orthorhombic In3AlP2Sb2 in Fmm2, orthorhombic, neutral aluminum interstitial, 32 atoms/cell; r²SCAN; maximum change in position of a host atom 0.838 Å
monoclinic Zr3Ni4Ge2Si2 in C2/m, monoclinic, neutral hydrogen at an interstitial site, 33 atoms/cell; r²SCAN; maximum change in position of a host atom 0.075 Å
monoclinic Mn4CrO8 in C2/m, monoclinic, neutral manganese interstitial, 26 atoms/cell; r²SCAN (remark: not the ground state); maximum change in position of a host atom 1.845 Å
rhombohedral RbAu3Si in R3, rhombohedral, neutral krypton at an interstitial site, 35 atoms/cell; r²SCAN; maximum change in position of a host atom 4.020 Å
trigonal NbW3S7Se in P3m1, trigonal, neutral sulfur interstitial, 36 atoms/cell; r²SCAN+D3(BJ) (remark: doubtful: the cells may differ in a second way, such as a distortion that only some of them made, so their differences needn't come from the stated change); maximum change in position of a host atom 1.558 Å
monoclinic LiFeSiO4 in Pc, monoclinic, neutral oxygen monovacancy (site 2 of 4), 28 atoms/cell; r²SCAN; maximum change in position of a host atom 0.225 Å
monoclinic W3MoS5Te3 in Pm, monoclinic, neutral sulfur interstitial, 24 atoms/cell; r²SCAN+rVV10; maximum change in position of a host atom 1.307 Å
trigonal PtAuGa2 in P-3m1, trigonal, neutral hydrogen at an interstitial site, 36 atoms/cell; r²SCAN; maximum change in position of a host atom 0.269 Å
Ta2NbSbO10 in Cm, neutral O interstitial, 28-atom cell; PBEsol; maximum change in position of a host atom 0.659 Å
trigonal FrCu3S2 in P-3m1, trigonal, neutral sulfur-on-copper antisite defect, 36 atoms/cell; r²SCAN; maximum change in position of a host atom 0.382 Å
trigonal SrFeCr2O8 in P-3m1, trigonal, neutral hydrogen at an interstitial site, 36 atoms/cell; r²SCAN; maximum change in position of a host atom 0.379 Å
orthorhombic Sr4RuFeO8 in Cmmm, orthorhombic, neutral hydrogen at an interstitial site, 28 atoms/cell; r²SCAN; maximum change in position of a host atom 0.279 Å
trigonal InGa7Se5S3 in P3m1, trigonal, neutral gallium interstitial, 48 atoms/cell; r²SCAN+D3(BJ); maximum change in position of a host atom 0.374 Å
HfTi3O8 in C222, neutral O interstitial, 36-atom cell; r²SCAN; maximum change in position of a host atom 0.715 Å
monoclinic rubidium copper trichloride in C2/c, monoclinic, neutral chlorine interstitial, 40 atoms/cell; PBEsol; maximum change in position of a host atom 0.643 Å
tetragonal Cr2AgS4 in I41/amd, tetragonal, neutral silver interstitial, 28 atoms/cell; r²SCAN; maximum change in position of a host atom 1.617 Å
trigonal Pb2GeBr6 in P-31m, trigonal, neutral argon at an interstitial site, 27 atoms/cell; r²SCAN+rVV10; maximum change in position of a host atom 0.273 Å
BaMnPF in P4/nmm, neutral P interstitial, 32-atom cell; PBEsol; maximum change in position of a host atom 0.447 Å
rhombohedral Pd2Te3 in R-3m, rhombohedral, neutral palladium interstitial, 35 atoms/cell; r²SCAN; maximum change in position of a host atom 0.232 Å
tetragonal Ba3VO5 in I4/mcm, tetragonal, neutral barium interstitial, 36 atoms/cell; HSE06; maximum change in position of a host atom 1.407 Å
tetragonal CsPb2F5 in I4/mmm, tetragonal, neutral oxygen at an interstitial site, 32 atoms/cell; HSE06; maximum change in position of a host atom 1.511 Å
monoclinic InGa6P3Sb4 in Cm, monoclinic, neutral indium interstitial, 42 atoms/cell; r²SCAN (remark: doubtful: a label or description may not fit the structure that was computed); maximum change in position of a host atom 2.692 Å
BaLaCuO4 in I4mm, neutral O vacancy (next to 1 Cu and 1 La), 35-atom cell; r²SCAN; maximum change in position of a host atom 0.209 Å
tetragonal V5GaB2 in I4/mcm, tetragonal, neutral hydrogen at an interstitial site, 32 atoms/cell; r²SCAN; maximum change in position of a host atom 0.028 Å